{"formula": "Y2Cu2S5", "sg": "P42/m", "xc": "PBEsol", "formation energy [eV/atom]": -1.17}
{"formula": "Zr3TiO8", "sg": "P-43m", "case": "+1.2% biaxial strain in the (001) plane", "xc": "PBEsol", "remark": "doubtful: two programs disagree under PBEsol", "electron effective mass [m_e]": 2.49}
{"formula": "SrCu2NiF8", "sg": "P2/m", "xc": "r²SCAN", "remark": "not the ground state", "largest spin moment on one atom [μB]": 1.800}
{"formula": "hafnium zirconium platinum antimonide Hf3Zr3PtSb2", "sg": "P-62m", "case": "+0.5% biaxial strain in the (11-20) plane", "xc": "r²SCAN", "lattice constant a [Å]": 7.808, "lattice constant c [Å]": 3.712, "density [g/cm³]": 10.62, "mean distance to the nearest neighbour [Å]": 2.853, "shortest distance from Hf to its first shell of neighbours [Å]": 2.675, "longest distance from Hf to its first shell of neighbours [Å]": 2.679}
{"formula": "Ca-Tl-Bi compound CaTl2Bi2", "sg": "I4/mmm", "xc": "PBEsol", "remark": "without LO-TO splitting", "highest zone-center phonon [cm-1]": 126}
{"formula": "Sr-La-Ag-Zn compound SrLaAgZn", "sg": "Cm", "xc": "PET-MAD-S 1.6 (machine-learned potential)", "transverse speed of sound in a polycrystal [km/s]": 1.404, "elastic Debye temperature [K]": 152.9}
{"formula": "Ag-Cu-Ru compound Ag3CuRu2", "sg": "Amm2", "case": "-1.5% biaxial strain in the (001) plane", "xc": "r²SCAN", "density of states within about 0.2 eV of the Fermi level [states/eV per atom]": 0.688, "spin polarisation near the Fermi level [%]": -48.82, "largest spin moment on one atom [μB]": 1.856, "energy relative to the unstrained cell [meV/atom]": 5.439, "mean in-plane stress, positive in tension [GPa]": -3.680}
{"formula": "calcium vanadium oxide CaV2O6", "sg": "C2/m", "case": "-0.5% uniaxial strain along [010]", "xc": "LDA", "hole mass (harmonic mean over directions) [m_e]": 3.057}